crystal; case; functional; remark; result
bixbyite Sc2O3; H_i-Vac_O pair, charge -1, C1 symmetry, local vibrational mode: the 2nd highest of 3; HSE06 at r²SCAN's lattice; -; harmonic vibrational frequency (80-site supercell, single k-point) 1083 cm^-1
interstitial F in amorphous In-Ga-Zn oxide (In:Ga:Zn = 2:1:1); mean over 3 sites with 1 In + 1 Ga around the defect's anion; HSE06 hybrid DFT; "a learned potential made the glass; not checked against measurements; a lower hop is often missed; one hop doesn't show how mobile it is"; minimum migration barrier for a single F hop in the -1 charge state 0.94 eV
argutite (GeO2); germanium-site vanadium, most stable geometry for each charge state; HSE06 hybrid DFT; "the supercell may bias an open shell's anisotropy; not checked against measurements"; "formation energy change ΔE_form at the VBM for defect charge -1 and a -1.5% hydrostatic change in cell volume 102 meV; formation energy change ΔE_form at the VBM for defect charge -1 and a +1.5% hydrostatic change in cell volume -97 meV; change in defect formation energy at -2% biaxial strain in the (001) plane for charge state -1, with the Fermi level at the VBM 146 meV; change in defect formation energy at +2% biaxial strain in the (001) plane for charge state -1, with the Fermi level at the VBM -82 meV; strain-induced shift in formation energy for charge state q = -1 with E_F at the valence band maximum, uniaxial stress along [100], ε = -1% 22 meV; strain-induced shift in formation energy for charge state q = -1 with E_F at the valence band maximum, uniaxial stress along [100], ε = +1% -10 meV"
Ti(CH3)Cl3* + H* → TiCl3* + CH4* on Ti5Si3(0001) (Si/Ti termination); -; r²SCAN+rVV10//rev-vdW-DF2; "the same calculation in rev-vdW-DF2 missed its lab check; run without spin, with rev-vdW-DF2's change with spin added; the program warned about an electronic state; a much lower path may exist"; reaction barrier referenced to the separately adsorbed reactants 2.12 eV